crystal & method & remark & bond dissociation energy at 0 K [eV] \\
\hline
the gas-phase dissociation SnH2(iPr) → SnH2 + iPr & CCSD(T)//ωB97X-D3(BJ) & not checked against measurements & 1.43 \\
TaCl$_5$(OH$_2$)(g) dissociating to TaCl$_5$(g) and H$_2$O(g) & B2GP-PLYP-D3(BJ)//ωB97X-D3(BJ) & not checked against measurements & 0.73 \\
the gas-phase dissociation CCl2Br2 → CCl2Br + Br & B2GP-PLYP-D3(BJ)//ωB97X-D3(BJ) & not checked against measurements & 2.21 \\
the gas-phase dissociation BH2(NH2) → BH2 + NH2 & CCSD(T)//ωB97X-D3(BJ) & not checked against measurements & 6.01 \\